First-principles data

r2SCAN+DMFT at 600 K run on Zn3CoO4 [P3m1], double counting: following, kelvin: 600 finished: magnetic-ion contribution to the states at the poorer edge of the DMFT gap (0 if there is no gap or a wide band sets it) = 0.00 %